{"compound": "NaZnH3", "space_group": "Pm-3m, no. 221", "method": "r2SCAN meta-GGA", "electronic density of states near the Fermi level (within about 0.4 eV) [states/eV per atom]": 0.049}
{"compound": "HfZrS2Te2", "space_group": "Pm, no. 6", "system": "neutral vacant Zr site, 24 atoms per supercell", "method": "DFT-LDA", "electronic density of states near the Fermi level (within about 0.4 eV) [states/eV per atom]": 0.360}
{"compound": "H-phase Ti2AlC", "system": "Ge on the Al site, 25% Ge-doped", "method": "DFT (PBEsol)", "electronic density of states near the Fermi level (within about 0.4 eV) [states/eV per atom]": 0.382}
{"compound": "CuAu7", "space_group": "Fm-3m, no. 225", "system": "Ni on the Au site (next to 12 Au), 14.3% Ni-doped", "method": "r2SCAN meta-GGA", "electronic density of states near the Fermi level (within about 0.4 eV) [states/eV per atom]": 0.441}
{"compound": "ZrTiC2", "space_group": "R-3m", "system": "Y substituting for Zr, 1 in 7", "method": "DFT (PBEsol)", "electronic density of states near the Fermi level (within about 0.4 eV) [states/eV per atom]": 0.186}
{"compound": "Bi3Se4", "space_group": "R-3m", "method": "vdW-DF-cx", "remark": "doubtful", "electronic density of states near the Fermi level (within about 0.4 eV) [states/eV per atom]": 0.351}
{"compound": "In2Ga4PSb5", "space_group": "Pm", "system": "neutral Ga vacancy (site 4 of 4), 24-atom cell", "method": "DFT (PBE)", "electronic density of states near the Fermi level (within about 0.4 eV) [states/eV per atom]": 0.334}
{"compound": "Ga3AlN3As", "space_group": "P3m1, no. 156", "system": "neutral Ga-on-As antisite defect, 32 atoms per supercell", "method": "PBE+D3(BJ)", "electronic density of states near the Fermi level (within about 0.4 eV) [states/eV per atom]": 0.110}
{"compound": "Nb2CN", "space_group": "R-3m", "system": "neutral N vacancy, 28-atom cell", "method": "r2SCAN+SOC", "electronic density of states near the Fermi level (within about 0.4 eV) [states/eV per atom]": 0.312}
{"compound": "Ga3AsSb2", "space_group": "P3m1", "system": "Se substituting for As, 1 in 4", "method": "DFT (PBE)", "electronic density of states near the Fermi level (within about 0.4 eV) [states/eV per atom]": 0.119}
{"compound": "CsCl-type TaMo", "method": "r2SCAN+rVV10", "remark": "doubtful", "electronic density of states near the Fermi level (within about 0.4 eV) [states/eV per atom]": 0.638}
{"compound": "MoReS4", "space_group": "Pmmn, no. 59", "method": "DFT-LDA", "electronic density of states near the Fermi level (within about 0.4 eV) [states/eV per atom]": 0.409}
{"compound": "β-brass (CuZn)", "space_group": "Pm-3m, no. 221", "method": "WC", "electronic density of states near the Fermi level (within about 0.4 eV) [states/eV per atom]": 0.255}
{"compound": "SrPbNb2O6", "space_group": "P4/mmm, no. 123", "system": "Bi on the Pb site, on 1 of 4 sublattice sites", "method": "DFT (PBE)", "electronic density of states near the Fermi level (within about 0.4 eV) [states/eV per atom]": 0.399}
{"compound": "Ti2TaCo9", "space_group": "P4/mmm, no. 123", "system": "Al on the Co site (site 4 of 4), 11.1% Al-doped", "method": "PW91", "electronic density of states near the Fermi level (within about 0.4 eV) [states/eV per atom]": 1.020}
{"compound": "Ba2CaReS6", "space_group": "I4/m, no. 87", "method": "DFT (PBEsol)", "remark": "doubtful: the average over energy may be far from the value at the Fermi level itself, and can even change the other way", "electronic density of states near the Fermi level (within about 0.4 eV) [states/eV per atom]": 0.507}
{"compound": "alpha-stannous oxide", "space_group": "P4/nmm, no. 129", "system": "F on the O site, on 1 of 16 sublattice sites", "method": "DFT-LDA", "electronic density of states near the Fermi level (within about 0.4 eV) [states/eV per atom]": 0.068}
{"compound": "Cu3Sn", "space_group": "P63/mmc", "system": "In substituting for Sn, 1 in 6", "method": "PW91", "electronic density of states near the Fermi level (within about 0.4 eV) [states/eV per atom]": 0.269}
{"compound": "NbPbS2", "space_group": "P63/mmc, no. 194", "system": "Se on the S site, 25% Se-doped", "method": "DFT (PBE)", "remark": "doubtful", "electronic density of states near the Fermi level (within about 0.4 eV) [states/eV per atom]": 0.352}
{"compound": "Nb4N5", "space_group": "I4/m", "method": "DFT (PBEsol)", "electronic density of states near the Fermi level (within about 0.4 eV) [states/eV per atom]": 0.234}
{"compound": "AlZrNi2In", "space_group": "Cmmm, no. 65", "method": "DFT (PBEsol)", "remark": "doubtful: the average over energy may be far from the value at the Fermi level itself, and can even change the other way", "electronic density of states near the Fermi level (within about 0.4 eV) [states/eV per atom]": 0.617}
{"compound": "InGaBAs3", "space_group": "P3m1", "system": "neutral Ga-on-In antisite, 24-atom cell", "method": "DFT-LDA", "electronic density of states near the Fermi level (within about 0.4 eV) [states/eV per atom]": 0.067}
{"compound": "Hf3Zr3Pd2Si8", "space_group": "Pm, no. 6", "system": "Al on the Si site (site 3 of 8), 6.25% Al-doped", "method": "DFT (PBE)", "electronic density of states near the Fermi level (within about 0.4 eV) [states/eV per atom]": 0.402}
{"compound": "NiFe", "space_group": "P-6m2", "system": "neutral Fe vacancy, 36-atom cell", "method": "rSCAN", "electronic density of states near the Fermi level (within about 0.4 eV) [states/eV per atom]": 0.827, "spin polarization near E_F [%]": -67.23, "net spin magnetic moment per cell [μ_B]": 58.28, "maximum spin magnetic moment on a single atom [μ_B]": 2.834}
{"compound": "Ta3MoWC5", "space_group": "Imm2", "method": "revPBE", "electronic density of states near the Fermi level (within about 0.4 eV) [states/eV per atom]": 0.432}
{"compound": "Zr4Si5Ge3", "space_group": "Cm, no. 8", "method": "DFT (PBE)", "electronic density of states near the Fermi level (within about 0.4 eV) [states/eV per atom]": 0.259}
{"compound": "cubic rhenium trioxide", "system": "N on the O site, on 1 of 24 sublattice sites", "method": "DFT (PBEsol)", "remark": "doubtful", "electronic density of states near the Fermi level (within about 0.4 eV) [states/eV per atom]": 0.219}
{"compound": "Ta3Nb3C2N4", "space_group": "Cm", "system": "neutral Ta vacancy (next to 1 C and 5 N), 36-atom cell", "method": "DFT (PBEsol)", "electronic density of states near the Fermi level (within about 0.4 eV) [states/eV per atom]": 0.331}
{"compound": "HfTa3C4", "space_group": "Pm-3m", "system": "neutral C vacancy (next to 2 Hf and 4 Ta), 32-atom cell", "method": "RPBE", "electronic density of states near the Fermi level (within about 0.4 eV) [states/eV per atom]": 0.308}
{"compound": "Zn3CdO4", "space_group": "Pm-3m, no. 221", "method": "PBE+D3(BJ)", "remark": "doubtful", "electronic density of states near the Fermi level (within about 0.4 eV) [states/eV per atom]": 0.033}
{"compound": "rocksalt hafnium mononitride", "method": "r2SCAN meta-GGA", "electronic density of states near the Fermi level (within about 0.4 eV) [states/eV per atom]": 0.286}
{"compound": "nickel cobalt sulfide", "space_group": "I41/amd, no. 141", "system": "Sb on the Ni site, on 1 of 4 sublattice sites", "method": "DFT (PBEsol)", "electronic density of states near the Fermi level (within about 0.4 eV) [states/eV per atom]": 0.475}